DFT results

crystal	symmetry	case	functional	remark	result
Au	Fm-3m	free-standing 0.71 nm thick (111) film, 3 atomic layers, with 6.8 O atoms/nm² adsorbed in an ordered layer on the top face	RPBE on rescaled r²SCAN geometries	this method missed its lab check on elements' work functions; partly reconstructed from the ideal cut	work function Φ averaged over both faces 5.59 eV
CuAl2	I4/mcm	free-standing 1.12 nm thick (101) film, 18 atomic layers, both faces Al-terminated and cut 0.34 Å above the next Cu layer, with 4.3 O atoms/nm² adsorbed in an ordered layer on the top face	RPBE on rescaled r²SCAN geometries	this method missed its lab check on elements' work functions	work function Φ averaged over both faces 4.58 eV
atomic F adlayer on Al-terminated NiAl(100)	-	lateral cell area: 1.0 nm²	rev-vdW-DF2	-	WF at 8.0 per nm² 5.57 eV; layer-averaged Bader charge of the adsorbates at a surface density of 8.0 nm⁻² -0.91 e; WF at 10.0 per nm² 5.18 eV; layer-averaged Bader charge of the adsorbates at a surface density of 10.0 nm⁻² -0.93 e; WF at 12.1 per nm² 5.90 eV; layer-averaged Bader charge of the adsorbates at a surface density of 12.1 nm⁻² -0.91 e
surface-bound SiCl on the mixed Si/Ti-terminated (0001) plane of Ti₅Si₃	-	lateral cell area: 1.44 nm²	rev-vdW-DF2	at best metastable in rev-vdW-DF2; the program warned about an electronic state	WF at 5.6 per nm² 5.19 eV; layer-averaged Bader charge of the adsorbates at a surface density of 5.6 nm⁻² -0.39 e
Ta2Si	I4/mcm	free-standing 0.49 nm diameter [001] nanowire, 6 atoms per repeat, as Ta4Si2	PBEsol on rescaled r²SCAN geometries	this method missed its lab check on elements' work functions; counted from a Fermi level inside its gap; run without spin, though it may be magnetic	workfunction ϕ 4.22 eV
rearranged bare C54-TiSi₂(001) carrying 7.7 adsorbed F per nm²	-	A = 1.57 nm² per surface cell	r²SCAN+rVV10	a rebuilt layer, which a real surface needn't reach	vacuum level relative to the Fermi level 4.93 eV; ΔΦ relative to the unmodified surface 0.43 eV
initially bare ZrN(100), after replacing 7.2 N per nm² by O	-	0.84 nm² cell	rev-vdW-DF2//r²SCAN+rVV10	-	vacuum level relative to the Fermi level 3.05 eV; ΔΦ relative to the unmodified surface 0.33 eV
Cl/RuAl(110) with 12.0 Cl atoms nm⁻² adsorbed on the originally clean surface	-	A = 1.00 nm² per surface cell	RPBE//r²SCAN+rVV10	a rebuilt layer, which a real surface needn't reach; r2SCAN+rVV10 missed its lab check on level shifts; r2SCAN+rVV10's magnetism here may be an artefact	vacuum level relative to the Fermi level 5.15 eV; ΔΦ relative to the unmodified surface 0.57 eV
initially bare Rh(100), after adsorbing 20.9 H per nm²	-	1.15 nm² cell	RPBE//r²SCAN+rVV10	r2SCAN+rVV10 missed its lab check on level shifts; r2SCAN+rVV10's magnetism here may be an artefact	vacuum level relative to the Fermi level 5.23 eV; ΔΦ relative to the unmodified surface 0.30 eV
CoAl	Pm-3m	free-standing 1.47 nm diameter [111] nanowire, 74 atoms per repeat, as Al37Co37	GGA-PBEsol	this method missed its lab check on elements' work functions	workfunction ϕ 4.75 eV
initially bare NbN (100) (5.2 nm⁻² N → O)	-	A = 0.78 nm² per surface cell	r²SCAN+rVV10	the slab may be too thin	vacuum level relative to the Fermi level 4.54 eV; ΔΦ relative to the unmodified surface 1.36 eV
titanium aluminide	P4/mmm	isolated [100] nanowire with a diameter of 1.28 nm, made, hkl referred to the four-atom cell, 32 atoms/period (Al₁₆Ti₁₆)	PBEsol on rescaled r²SCAN geometries	this method missed its lab check on elements' work functions	workfunction ϕ 3.81 eV